Simulation summary

Crystal & System & Method & Remark & Transition level above the valence band top at a hydrostatic volume change of -1.5% (0/-1) [eV] & Transition level above the valence band top at a hydrostatic volume change of +1.5% (0/-1) [eV] & Transition level above the valence band top at -2% biaxial strain in the (001) plane (0/-1) [eV] & Transition level above the valence band top at +2% biaxial strain in the (001) plane (0/-1) [eV] & Transition level above the valence band top at -1% strain under uniaxial stress along [100] in the most favourable orientation (0/-1) [eV] & Transition level above the valence band top at +1% strain under uniaxial stress along [100] in the most favourable orientation (0/-1) [eV] \\
\hline
Al1 N1 & Zr incorporated on the Al sublattice next to a vacancy on the N sublattice, in its lowest form at each charge & DFT-HSE06 & not checked against measurements & 4.231 & 4.187 & 4.352 & 4.044 & 4.242 & 4.182 \\